Simulation summary

At the r2SCAN level, ZnNa2F4 (Pbam) shows a net magnetic moment of 0.00 μB/atom. At the r2SCAN+U level, Cu2LaLiO4 (I4/mmm) shows a net magnetic moment of 0.00 μB/atom. At the PBEsol level, LuErTe2 (R-3m) (remark: 4f moments left out) shows a net magnetic moment of 0.00 μB/atom. At the r2SCAN level, Be2Ac2O5 (C2/c) shows a net magnetic moment of 0.00 μB/atom.